Calculated properties

a-SiO2 with CH3 bonded to surface Si at 4.1 groups/nm², surface C atom (bonded to 3 H, and to Cl of the adsorbate; 0.9 Å below the adsorbate-free surface's top heavy atom) beside reacted Cl2 (split into CH3Cl (with CH3 from the slab, with no bond to the surface) and Cl (on Si)), coverage 0.69 per nm² | PBEsol ΔSCF on r²SCAN+rVV10 geometries (remark: its lab check passed, but had no case like this; one small patch, and a learned potential made the glass; other products may be lower) | C 1s BE (vs. E_vac of the adsorbate-free surface, one-point calibration to experiment) 291.08 eV
hydroxylated monoclinic HfO2(-111), with 2.3 terminal OH and 2.3 bridging OH per nm², C atom (in C9H21O3Ti; bonded to H, O and 2 C; one of 3 alike) of the adsorbed product of the step O-H* + Ti(OiPr)4 → O-Ti(OiPr)3* + iPrOH, coverage 0.76 per nm² | HSE06 ΔSCF on r²SCAN+rVV10 geometries (remark: its lab check passed, but had no case like this; the product may have lower forms) | C 1s BE (vs. E_vac of the adsorbate-free surface, one-point calibration to experiment) 291.56 eV
clean Ru(0001), C atom (bonded to 2 F and C, and to Ru of the surface; C-F 1.35 to 1.36 Å, C-C 1.44 Å, C-surface Ru 2.07 Å) of intact adsorbed hexafluorobutadiene, coverage 0.99 per nm² | r²SCAN ΔSCF on r²SCAN+rVV10 geometries (remark: its lab check passed, but had no case like this) | EB(C 1s) (EF = 0, calibrated to one experimental line) 287.82 eV
hydroxylated α-Al2O3(0001) surface with 15.3 bridging OH groups per nm², C atom (in C8H11O2Si; bonded to H and 2 C; one of 5 alike) of the adsorbed product of the step O-H* + SiPh(OMe)3 → O-SiPh(OMe)2* + MeOH, coverage 0.73 per nm² | r²SCAN ΔSCF on r²SCAN+rVV10 geometries (remark: its lab check passed, but had no case like this; the product may have lower forms) | C 1s BE (vs. E_vac of the adsorbate-free surface, one-point calibration to experiment) 289.34 eV
clean Mo(110), C atom (bonded to H, 2 C and Hf; one of 5 alike) of intact adsorbed HfCp(NMe2)3, coverage 0.89 per nm² | RPBE ΔSCF on r²SCAN+rVV10 geometries (remark: its lab check passed, but had no case like this; the hole is probably overscreened in this small cell; a charge-transfer final state, so the main line may lie higher) | EB(C 1s) (EF = 0, calibrated to one experimental line) 285.21 eV